{"compound": "PtPdSi", "space_group": "Pnma", "system": "neutral Pd-on-Pt antisite, 24-atom cell, from the pure elements", "method": "hybrid DFT (HSE06)", "remark": "doubtful: it includes the strain energy of another functional's geometry", "formation energy [eV]": 0.13}
{"compound": "monoclinic cadmium zinc oxide (CdZn₂O₃)", "space_group": "P2₁, no. 4", "system": "neutral Oᵢ center, 24-atom supercell, elemental reference states", "method": "DFT (PBEsol)", "formation energy [eV]": 1.48}
{"compound": "Mg3Cd3S2Se4", "space_group": "Cm", "system": "neutral Mg vacancy (site 2 of 3), 36-atom cell, from the pure elements", "method": "DFT-LDA", "remark": "doubtful: it includes the strain energy of another functional's geometry", "formation energy [eV]": 5.54}
{"compound": "rhombohedral cadmium hafnium tin oxide (Cd₂HfSnO₆)", "space_group": "R3, no. 146", "system": "neutral V_O center (site 2 of 2), 30-atom supercell, elemental reference states", "method": "MACE-MPA-0 (machine-learned potential)", "remark": "doubtful: a label or description may not fit the structure that was computed", "formation energy [eV]": 4.06}
{"compound": "IrNi3Ge2", "space_group": "Pmc21", "system": "neutral Ge vacancy (next to 4 Ir and 5 Ni), 24-atom cell, from the pure elements", "method": "SevenNet-0 (machine-learned potential)", "formation energy [eV]": 2.03}
{"compound": "Y3PtAl3Ge2", "space_group": "P-62m", "system": "neutral Ge vacancy, 27-atom cell, from the pure elements", "method": "PET-MAD-S 1.6 (machine-learned potential)", "formation energy [eV]": 2.26}
{"compound": "monoclinic GeS₂O₈", "space_group": "C2/m, no. 12", "system": "neutral Liᵢ center, 33-atom supercell, elemental reference states", "method": "SevenNet-l3i5+D3(BJ) (machine-learned potential)", "formation energy [eV]": -3.32}
{"compound": "orthorhombic barium gallate", "space_group": "Ama2, no. 40", "system": "neutral V_Ba center, 42-atom supercell, elemental reference states", "method": "r2SCAN+rVV10", "remark": "doubtful: it includes the strain energy of another functional's geometry", "formation energy [eV]": 10.39}
{"compound": "In2GaAl5N8", "space_group": "Cm", "system": "neutral N vacancy (site 8 of 8), 32-atom cell, from the pure elements", "method": "DFT (PBEsol)", "formation energy [eV]": 4.36}
{"compound": "tetragonal Pd-Au-In compound Pd₁₂AuIn₃", "space_group": "P4/mmm, no. 123", "system": "neutral V_In center (site 1 of 2), 32-atom supercell, elemental reference states", "method": "r2SCAN+SOC", "remark": "doubtful: it includes the strain energy of another functional's geometry", "formation energy [eV]": 3.41}
{"compound": "Sc6IrAg5", "space_group": "Immm", "system": "neutral Ag vacancy (site 2 of 3), 24-atom cell, from the pure elements", "method": "hybrid DFT (HSE06)", "remark": "doubtful: it includes the strain energy of another functional's geometry", "formation energy [eV]": 1.09}
{"compound": "rhombohedral Mg₂Cd₃S₄Te", "space_group": "R3m, no. 160", "system": "neutral Mgᵢ center, 40-atom supercell, elemental reference states", "method": "optB88-vdW", "remark": "doubtful: it includes the strain energy of another functional's geometry", "formation energy [eV]": 2.31}
{"compound": "orthorhombic Y-Ga-Sn compound Y₅Ga₂Sn", "space_group": "Fmmm, no. 69", "system": "neutral V_Y center (14-fold site), 32-atom supercell, elemental reference states", "method": "SevenNet-0 (machine-learned potential)", "formation energy [eV]": 1.32}
{"compound": "ZrPd3Ge3Si", "space_group": "Pm", "system": "neutral Ge vacancy (next to 4 Ge, 5 Pd and 1 Zr), 32-atom cell, from the pure elements", "method": "DFT (r2SCAN)", "formation energy [eV]": 0.36}
{"compound": "monoclinic calcium yttrium zirconium nitride (CaY₃Zr₂N₆)", "space_group": "C2/m, no. 12", "system": "neutral V_N center (next to 2 Ca, 3 Y and 1 Zr), 36-atom supercell, elemental reference states", "method": "DFT-LDA", "remark": "doubtful: it includes the strain energy of another functional's geometry", "formation energy [eV]": 4.30}
{"compound": "trigonal mercury zinc sulfide (HgZn₅S₆)", "space_group": "P3m1, no. 156", "system": "neutral Hg_Zn center (site 4 of 5), 48-atom supercell, elemental reference states", "method": "hybrid DFT (HSE06)", "remark": "doubtful: it includes the strain energy of another functional's geometry", "formation energy [eV]": 1.77}
{"compound": "tetragonal SnGeSe₄", "space_group": "P4̄2c, no. 112", "system": "neutral Sn_Ge center, 24-atom supercell, elemental reference states", "method": "hybrid DFT (HSE06)", "formation energy [eV]": -0.10}
{"compound": "monoclinic hafnium niobium titanium oxide (HfNb₂TiO₈)", "space_group": "Pm, no. 6", "system": "neutral V_O center (site 1 of 8), 24-atom supercell, elemental reference states", "method": "DFT (PBEsol)", "formation energy [eV]": 5.66}
{"compound": "tetragonal K₂NaTiOF₅", "space_group": "I4mm, no. 107", "system": "neutral Na_K center, 30-atom supercell, elemental reference states", "method": "vdW-DF3-opt2", "formation energy [eV]": 0.83}
{"compound": "tetragonal Mg-Cu-Ga compound MgCu₅Ga₂", "space_group": "P4/mmm, no. 123", "system": "neutral V_Cu center (14-fold site), 32-atom supercell, elemental reference states", "method": "hybrid DFT (HSE06)", "remark": "doubtful: it includes the strain energy of another functional's geometry", "formation energy [eV]": 0.46}
{"compound": "tetragonal Ta-W-Mo compound TaWMo₁₄", "space_group": "P4/mmm, no. 123", "system": "neutral V_Mo center (site 1 of 5), 32-atom supercell, elemental reference states", "method": "DFT (r2SCAN)", "formation energy [eV]": 3.59}
{"compound": "triclinic Ga₆Al₂P₇Sb", "space_group": "P1, no. 1", "system": "neutral Ga_P center (site 7 of 7), 32-atom supercell, elemental reference states", "method": "DFT (PBEsol)", "formation energy [eV]": 2.32}
{"compound": "tetragonal tungsten chromium platinum nitride (WCr₂PtN)", "space_group": "P4/mmm, no. 123", "system": "neutral Cr_W center, 40-atom supercell, elemental reference states", "method": "MACE-MPA-0 (machine-learned potential)", "formation energy [eV]": -0.12}
{"compound": "monoclinic Mg₃Pb₃S₄Se₂", "space_group": "C2, no. 5", "system": "neutral V_Mg center (next to 2 S and 2 Se), 36-atom supercell, elemental reference states", "method": "DFT (r2SCAN)", "formation energy [eV]": 3.98}